Calculated properties

r²SCAN+rVV10 on rescaled r²SCAN geometries gives P trapped at a vacancy in Pd (palladium) (space group Fm-3m) (phosphorus with 8 Pd in its first coordination shell) (remark: not checked against measurements; run without spin, though r2SCAN would give the crystal moments) a binding energy of interstitial phosphorus to the vacancy excluding ZPE (positive for attraction) of 1.15 eV and an E_b(P–vacancy) for interstitial P (positive = bound, incl. r²SCAN ZPE) of 1.20 eV.